With r2SCAN, we obtain for trigonal mercury zirconium nitride Hg2Zr8N7 (P-3m1) a ρ of 8.69 g cm⁻³, an E_hull (compound itself excluded from the hull) of 15 meV per atom, an atomisation energy per atom of 6.34 eV atom⁻¹ and a total DOS at the Fermi energy of 0.31 per eV per atom.

Calculations on tetragonal sodium bismuth sulfide NaBiS2 (P4_12_12) with r²SCAN+rVV10 yield a ρ of 5.26 g cm⁻³, an E_hull (compound itself excluded from the hull) of 18 meV per atom and an atomisation energy per atom of 3.32 eV atom⁻¹.

With r2SCAN, we obtain for tetragonal ordered Sn0.5Ge0.5O2 (I4_1md) a ρ of 6.60 g cm⁻³, an E_hull (compound itself excluded from the hull) of 50 meV per atom and an atomisation energy per atom of 4.88 eV atom⁻¹.

Calculations on hexagonal intermetallic SrNi2Pt3 (P6/mmm) with r2SCAN yield a ρ of 12.94 g cm⁻³, an E_hull (compound itself excluded from the hull) of 23 meV per atom, an atomisation energy per atom of 5.20 eV atom⁻¹ and a total DOS at the Fermi energy of 0.59 per eV per atom.

With r²SCAN+rVV10, we obtain for tetragonal calcium mercury fluoride CaHgF4 (P4/mmm) a ρ of 6.41 g cm⁻³, an E_hull (compound itself excluded from the hull) of 10 meV per atom and an atomisation energy per atom of 4.05 eV atom⁻¹.

Calculations on monoclinic silver zinc indium selenide AgZnInSe3 (Cm) with r²SCAN+rVV10 yield a ρ of 5.64 g cm⁻³, an E_hull (compound itself excluded from the hull) of 18 meV per atom and an atomisation energy per atom of 3.19 eV atom⁻¹.

With r2SCAN, we obtain for orthorhombic intermetallic CuHg2 (Immm) a ρ of 13.66 g cm⁻³, an atomisation energy per atom of 1.41 eV atom⁻¹ and a total DOS at the Fermi energy of 0.321 per eV per atom.

With r2SCAN, we obtain for Ta11Pd (Cmmm) a ρ of 16.09 g cm⁻³, an atomisation energy per atom of 7.70 eV atom⁻¹ and a total DOS at the Fermi energy of 0.807 per eV per atom.